BaSrZnSi (space group R3m, no. 160)
functional: GGA-PBEsol
⟨ρλ⟩ (orientational average): 56.35 10⁻¹⁶ Ω m²
resistivity–mean free path product in the basal plane: 54.72 10⁻¹⁶ Ω m²
c-axis resistivity scaling figure of merit (ρ0λ): 59.92 10⁻¹⁶ Ω m²
Poisson's ratio (Voigt–Reuss–Hill average): 0.256

ZnSc2Hf (space group P4/mmm)
functional: GGA-PBEsol
⟨ρλ⟩ (orientational average): 14.42 10⁻¹⁶ Ω m²
resistivity–mean free path product in the basal plane: 12.17 10⁻¹⁶ Ω m²
c-axis resistivity scaling figure of merit (ρ0λ): 22.92 10⁻¹⁶ Ω m²
Poisson's ratio (Voigt–Reuss–Hill average): 0.271
isotropic aggregate VP: 4.470 km/s
S-wave velocity of the polycrystalline material: 2.506 km/s

ZnScS₂ (space group R3̄m, no. 166)
functional: GGA-PBEsol
⟨ρλ⟩ (orientational average): 17.66 10⁻¹⁶ Ω m²
resistivity–mean free path product in the basal plane: 19.87 10⁻¹⁶ Ω m²
c-axis resistivity scaling figure of merit (ρ0λ): 14.44 10⁻¹⁶ Ω m²
Poisson's ratio (Voigt–Reuss–Hill average): 0.262
isotropic aggregate VP: 5.857 km/s
S-wave velocity of the polycrystalline material: 3.327 km/s

InAlTe₂ (space group R3̄m, no. 166)
functional: GGA-PBEsol
⟨ρλ⟩ (orientational average): 26.73 10⁻¹⁶ Ω m²
resistivity–mean free path product in the basal plane: 30.79 10⁻¹⁶ Ω m²
c-axis resistivity scaling figure of merit (ρ0λ): 21.15 10⁻¹⁶ Ω m²
Poisson's ratio (Voigt–Reuss–Hill average): 0.303
isotropic aggregate VP: 3.233 km/s
S-wave velocity of the polycrystalline material: 1.719 km/s

TiV₅ (space group P3̄m1, no. 164)
functional: GGA-PBEsol
remark: doubtful
⟨ρλ⟩ (orientational average): 5.344 10⁻¹⁶ Ω m²
resistivity–mean free path product in the basal plane: 5.745 10⁻¹⁶ Ω m²

AgCu₂Ti (space group I4̄m2, no. 119)
functional: GGA-PBEsol
⟨ρλ⟩ (orientational average): 11.10 10⁻¹⁶ Ω m²
resistivity–mean free path product in the basal plane: 9.176 10⁻¹⁶ Ω m²
c-axis resistivity scaling figure of merit (ρ0λ): 19.13 10⁻¹⁶ Ω m²
Poisson's ratio (Voigt–Reuss–Hill average): 0.367
isotropic aggregate VP: 4.922 km/s
S-wave velocity of the polycrystalline material: 2.258 km/s

HfCuNi (space group I4mm, no. 107)
functional: GGA-PBEsol
⟨ρλ⟩ (orientational average): 13.46 10⁻¹⁶ Ω m²
resistivity–mean free path product in the basal plane: 12.25 10⁻¹⁶ Ω m²
c-axis resistivity scaling figure of merit (ρ0λ): 16.79 10⁻¹⁶ Ω m²
Poisson's ratio (Voigt–Reuss–Hill average): 0.329
isotropic aggregate VP: 4.612 km/s
S-wave velocity of the polycrystalline material: 2.327 km/s

Ru3Ni (space group P-6m2)
functional: GGA-PBEsol
⟨ρλ⟩ (orientational average): 6.035 10⁻¹⁶ Ω m²
resistivity–mean free path product in the basal plane: 5.334 10⁻¹⁶ Ω m²
c-axis resistivity scaling figure of merit (ρ0λ): 8.184 10⁻¹⁶ Ω m²
Poisson's ratio (Voigt–Reuss–Hill average): 0.276
isotropic aggregate VP: 6.659 km/s
S-wave velocity of the polycrystalline material: 3.705 km/s